[r²SCAN+rVV10] tetragonal SnTe (tin(II) telluride) [No. 139]: ρ_calc = 6.236 g/cc, average nearest-neighbor distance = 2.934 Å, lattice constant a = 4.481 Å, lattice parameter c = 13.06 Å, average of the 6 shortest interatomic distances from the Sn site = 3.181 Å [measured: SnTe (cubic, Fm-3m): density = 6.445 g/cm³ (298 K)]
[r²SCAN+D3(BJ)] SiCl2F3Br [Cmce], at 0.5 GPa: lattice constant a = 6.518 Å, b lattice parameter = 7.680 Å, lattice parameter c = 22.68 Å, ρ_calc = 2.760 g/cc, average nearest-neighbor distance = 1.892 Å, average of the 3 shortest interatomic distances from the Br site = 2.347 Å
[r²SCAN+D3(BJ)] tetragonal C₂₄H₂₀Si [No. 114], ε_biax = +1% in the (110) plane, all other strains zero: calculated electronic band gap = 4.27 eV
[HSE06+BSE] monoclinic CBr₃F₃Ge [No. 12], at 4 GPa: binding energy Eb of the lowest-energy direct exciton = 1.341 eV, optical gap (lowest bright exciton) = 3.596 eV, refractive index at 589 nm including excitonic effects = 1.932
[r²SCAN+D3(BJ)] monoclinic WCl₃Br [No. 12], at 1.5 GPa: lattice constant a = 11.69 Å, b lattice parameter = 6.559 Å, lattice parameter c = 7.897 Å, ρ_calc = 5.365 g/cc, average nearest-neighbor distance = 2.374 Å, minimum first-shell distance around Br = 2.639 Å
[DFT-LDA] alpha-UCdO₄: electron band mass = 3.98 mₑ
[r2SCAN meta-GGA] cubic Cu₃Ge (copper germanide) [No. 221]: density of states within about 0.2 eV of the Fermi energy = 0.298 states/eV per atom, Fermi velocity averaged over the Fermi surface = 10.32 10⁵ m/s
[r²SCAN+D3(BJ)] InS, sheet: electron affinity (EA) = 4.41 eV
[DFT (PBEsol)] tetragonal PtCo₂PdNi₄ [No. 115]: magnetic moment per atom = 0.86 μB/atom
[MS-B86bl] trigonal CrCdO₆I [No. 162] (remark: doubtful): magnetic moment per atom = 0.11 μB/atom
[MS-PBEl] orthorhombic Hf₂Al [No. 63]: E_form = -0.25 eV per atom
[PBEsol+D3(BJ)] monoclinic I₂Br [No. 5], uniaxial strain ε = -0.5% along [100]: electron band mass = 0.72 mₑ
[r2SCAN meta-GGA] rhombohedral Hf₆GaN [No. 148]: E_form = -0.60 eV per atom
[WC] tetragonal CaCuBi [No. 129]: E_form = -0.51 eV per atom
[MACE-MPA-0 (machine-learned potential)] CoNi2Ag3Al6 [Pm]: minimum optical phonon frequency ω_min at the Γ point (imaginary modes negative) = 54.58 1/cm
[r2SCAN meta-GGA] rhombohedral Sn₅S₂Te₃ [No. 166]: average volume per atom = 29.0 Å³/atom
[DFT-LDA] CuIn2PSe2 [I-4m2]: minimum optical phonon frequency ω_min at the Γ point (imaginary modes negative) = 48.96 1/cm
[DFT (PBEsol)] PtO₂ (platinum dioxide), ultrathin sheet: average nearest-neighbor distance = 2.024 Å, geometric thickness (center to center of the outermost atoms) = 1.860 Å, lattice constant a = 3.113 Å, average of the 6 shortest interatomic distances from the Pt site = 2.024 Å
[MACE-MPA-0 (machine-learned potential)] orthorhombic Mo₂InGaO₈ [No. 44], shear strain of +4.5% between the [001] and [010] directions: elastic strain energy = 6.254 meV atom⁻¹, shear stress component = 3.744 GPa
[DD-RSH-CAM] tetragonal Na₂H₄InO₄F [No. 129]: calculated electronic band gap = 8.40 eV
[rev-vdW-DF2] BiSe2 [C2/m], +0.75% biaxial strain in the (001) plane (remark: doubtful): electron band mass = 0.20 mₑ
[PBEsol+DMFT] trigonal CoGe₄ [No. 152]: highest long-lived on-site d-electron moment in the paramagnetic (PM) phase = 0.000 μ_B, largest instantaneous d-electron local moment = 1.363 μ_B, quasiparticle mass renormalisation = 1.107
[r2SCAN meta-GGA] Ti10B5CSi4 [Pm], -0.5% uniaxial strain along [100]: lattice constant a = 5.434 Å, b lattice parameter = 3.139 Å, lattice parameter c = 15.65 Å, ρ_calc = 4.114 g/cc, average nearest-neighbor distance = 2.274 Å, minimum first-shell distance around C = 2.105 Å
[WC] rhombohedral Ti₂VMo₂ [No. 166]: density of states within about 0.2 eV of the Fermi energy = 1.295 states/eV per atom
[r2SCAN meta-GGA] trigonal Ru₅Pt₂Si₂Ge₂ [No. 156], at 10 GPa: volume change = -4.223 %
[r²SCAN+D3(BJ)] trigonal GaAl₂As₃ [No. 156], ε_biax = +3.6% in the (0001) plane, all other strains zero: electron band mass = 0.08 mₑ
[MS-B86bl] orthorhombic Pt₅Ni₃ [No. 65], spin polarization neglected (remark: doubtful: it includes the strain energy of another functional's geometry): energy with respect to the ferromagnetically initialized state = 89.41 meV per Ni atom
[HSE06 hybrid DFT] hexagonal Mg₆MnAs₂ [No. 189], uniaxial strain ε = -1.5% along [0001]: density of states within about 0.2 eV of the Fermi energy = 0.207 states/eV per atom, spin polarisation in the vicinity of the Fermi level = -77.73 %, max. atomic spin moment ms = 4.220 μ_B
[PET-OMat-S (machine-learned potential)] LiNbCoAl [P4/nmm]: average volume per atom = 13.9 Å³/atom
[DFT (PBEsol)] monoclinic La₃Ru₂Zn₄ [No. 12] (remark: without LO-TO splitting): highest Γ-point phonon frequency = 207 1/cm
[r²SCAN+D3(BJ)] triclinic C₁₀H₁₀Cl₂ZnN₆O₂ [No. 2]: mh* (harmonic average over directions) = 1.653 mₑ
[HSE12] hexagonal Re₃Se₂Te₄ [No. 187]: max. atomic spin moment ms = 1.162 μ_B